We ran PBEsol ΔSCF on r2SCAN+rVV10 geometries on a surface Al atom (bonded to 6 Ni and 2 Al, and to Cl of the adsorbate; 0.2 Å above the adsorbate-free surface's top heavy atom; one of 4 alike) beside intact adsorbed WCl5 on NiAl(110) (clean surface) (coverage 1.08 per nm²) (remark: its lab check passed, but had no case like this; its calibration, in a metal, may not carry over) and found that its core-level Al 2p3/2 binding energy (from the Fermi level, calibrated to one measured line) is 72.71 eV.